DFT results

| Crystal | Space group | System | Functional | Remark | Result |
|---|---|---|---|---|---|
| SnTiPtSe6 | P-31m | - | MS-PBEl | - | calculated bandgap energy 0.00 eV |
| InAlS3 | P63/mmc | +2% biaxial strain in the (10-10) plane, other dimensions held | GGA-PBEsol | doubtful | ⟨ε∞⟩ 7.870; static refractive index n(0) averaged over directions 2.805 |
| La₂GeBr₂ | P-3m1 | +3.38% [1-100]/[11-20] shear strain | TPSSh | - | calculated direct band gap 0.698 eV |
| Sc₃Al | Pm-3m | - | LDA | - | DOS within ~0.2 eV of EF 1.317 states/eV per atom; average band velocity magnitude at EF 2.424 10⁵ m/s; GH 45.46 GPa; VRH Young's modulus 111.8 GPa; elastic constant C11 115.0 GPa; elastic constant C12 45.72 GPa |
| Ta₃Co₂Cu | P4/mmm | - | GGA-PBEsol | - | cell volume per atom 13.9 Å³/atom |
| CsRhSe₂ | R-3m | - | MACE-MPA-0 (machine-learned potential) | - | elastic constant C44 20.95 GPa; νH 0.281; longitudinal sound speed in the polycrystalline material 3.496 km s⁻¹; aggregate shear-wave velocity VS 1.929 km s⁻¹; Debye temperature ΘD from the average sound velocity 215.8 K |
| KAlTe₂ | P4₂/m | biaxially strained by -3% in the (001) plane | r²SCAN | - | cell volume per atom 46.0 Å³/atom |
| MoMnAs | P-43m | - | PBEsol+DMFT | - | largest long-lived d-shell local moment in the paramagnetic state 0.168 μB; largest instantaneous d-electron local moment 1.936 μB; m*/m_band 1.228 |